Computed values

[r2SCAN+U] Tl2Nb6VCl18 in R-3: mean Tl on-site force constant = 13 N/m, mean Nb on-site force constant = 294 N/m, mean V on-site force constant = 97 N/m, mean Cl on-site force constant = 97 N/m
[r2SCAN+rVV10] Sn2Bi2Te5 in P-3m1: mean Bi on-site force constant = 66 N/m, mean Sn on-site force constant = 72 N/m, mean Te on-site force constant = 68 N/m
[r2SCAN+rVV10] Nb2PdSe2S4 in C2/m: mean Pd on-site force constant = 188 N/m, mean Nb on-site force constant = 277 N/m, mean Se on-site force constant = 143 N/m, mean S on-site force constant = 156 N/m
[r2SCAN+U] SnPtMnO6 in P42nm: mean Mn on-site force constant = 399 N/m, mean Pt on-site force constant = 665 N/m, mean Sn on-site force constant = 429 N/m, mean O on-site force constant = 264 N/m
[r2SCAN] TaZrBiO6 in P-31c: mean Bi on-site force constant = 128 N/m, mean Zr on-site force constant = 348 N/m, mean Ta on-site force constant = 462 N/m, mean O on-site force constant = 189 N/m
[r2SCAN] MoYN3 in P21/m: mean Y on-site force constant = 190 N/m, mean Mo on-site force constant = 603 N/m, mean N on-site force constant = 259 N/m
[r2SCAN] marcasite-type RuAs2 in Pnnm: mean Ru on-site force constant = 280 N/m, mean As on-site force constant = 209 N/m
[r2SCAN] Cr4InAgS8 thiospinel: mean Ag on-site force constant = 68 N/m, mean In on-site force constant = 156 N/m, mean Cr on-site force constant = 191 N/m, mean S on-site force constant = 152 N/m
[r2SCAN] B1 HfN: mean Hf on-site force constant = 218 N/m, mean N on-site force constant = 203 N/m
[r2SCAN] Rh2CrTe4 in C2/m: mean Cr on-site force constant = 86 N/m, mean Rh on-site force constant = 152 N/m, mean Te on-site force constant = 123 N/m
[r2SCAN+U+rVV10] CrBr3 in R-3: mean Cr on-site force constant = 189 N/m, mean Br on-site force constant = 90 N/m
[r2SCAN] Cu2PO5H in P21/c: mean Cu on-site force constant = 197 N/m, mean H on-site force constant = 274 N/m, mean P on-site force constant = 946 N/m, mean O on-site force constant = 347 N/m
[r2SCAN] Al2AuCuS4 in I-42m: mean Cu on-site force constant = 61 N/m, mean Au on-site force constant = 33 N/m, mean Al on-site force constant = 185 N/m, mean S on-site force constant = 163 N/m
[r2SCAN+U] CaV2O10P2 in Fdd2: mean Ca on-site force constant = 93 N/m, mean V on-site force constant = 442 N/m, mean P on-site force constant = 992 N/m, mean O on-site force constant = 333 N/m
[r2SCAN+rVV10] Janus SnSeS in P3m1: mean Sn on-site force constant = 161 N/m, mean Se on-site force constant = 118 N/m, mean S on-site force constant = 111 N/m
[r2SCAN+rVV10] SnHgCu2Se4 in Pmn21: mean Cu on-site force constant = 65 N/m, mean Hg on-site force constant = 65 N/m, mean Sn on-site force constant = 172 N/m, mean Se on-site force constant = 124 N/m
[r2SCAN+U] CoLa4LiO8 in Cmmm: mean Li on-site force constant = 86 N/m, mean La on-site force constant = 184 N/m, mean Co on-site force constant = 434 N/m, mean O on-site force constant = 145 N/m
[r2SCAN+U] YTiSi2O7 in C2: mean Y on-site force constant = 247 N/m, mean Ti on-site force constant = 270 N/m, mean Si on-site force constant = 717 N/m, mean O on-site force constant = 310 N/m
[r2SCAN] Cu3MnSe2S2 in Cmm2: mean Cu on-site force constant = 86 N/m, mean Mn on-site force constant = 221 N/m, mean Se on-site force constant = 128 N/m, mean S on-site force constant = 147 N/m
[r2SCAN+rVV10] CHN5O3 in Cc: mean C on-site force constant = 827 N/m, mean H on-site force constant = 192 N/m, mean N on-site force constant = 719 N/m, mean O on-site force constant = 442 N/m
[r2SCAN] KCuNpS3 in Cmcm: mean K on-site force constant = 26 N/m, mean Cu on-site force constant = 78 N/m, mean Np on-site force constant = 207 N/m, mean S on-site force constant = 109 N/m
[r2SCAN+U] RbVO5P in P212121: mean Rb on-site force constant = 40 N/m, mean V on-site force constant = 586 N/m, mean P on-site force constant = 1006 N/m, mean O on-site force constant = 332 N/m
[r2SCAN] Al2NiLu in Cmcm: mean Lu on-site force constant = 122 N/m, mean Ni on-site force constant = 136 N/m, mean Al on-site force constant = 127 N/m
[r2SCAN] GaCdCuS3 in Cm: mean Cu on-site force constant = 61 N/m, mean Cd on-site force constant = 98 N/m, mean Ga on-site force constant = 169 N/m, mean S on-site force constant = 149 N/m
[r2SCAN+rVV10] CdI2-type HfSe2: mean Hf on-site force constant = 161 N/m, mean Se on-site force constant = 124 N/m
[r2SCAN+rVV10] CuGeO3 in C2/m: mean Cu on-site force constant = 207 N/m, mean Ge on-site force constant = 554 N/m, mean O on-site force constant = 271 N/m
[r2SCAN+rVV10] MgIn2Se4 in R-3m: mean Mg on-site force constant = 72 N/m, mean In on-site force constant = 141 N/m, mean Se on-site force constant = 112 N/m
[r2SCAN+U] FeBa2SbO6 in Fm-3m: mean Ba on-site force constant = 130 N/m, mean Fe on-site force constant = 182 N/m, mean Sb on-site force constant = 524 N/m, mean O on-site force constant = 160 N/m
[r2SCAN] Ga2Ca3P4 in C2/c: mean Ca on-site force constant = 72 N/m, mean Ga on-site force constant = 144 N/m, mean P on-site force constant = 131 N/m
[r2SCAN+rVV10] PtBa2Se in R-3m: mean Ba on-site force constant = 61 N/m, mean Pt on-site force constant = 40 N/m, mean Se on-site force constant = 61 N/m
[r2SCAN] moganite-type AlPO4 in P2/c: mean Al on-site force constant = 469 N/m, mean P on-site force constant = 1090 N/m, mean O on-site force constant = 413 N/m
[r2SCAN] MnZnSeS in R3m: mean Zn on-site force constant = 103 N/m, mean Mn on-site force constant = 107 N/m, mean Se on-site force constant = 134 N/m, mean S on-site force constant = 130 N/m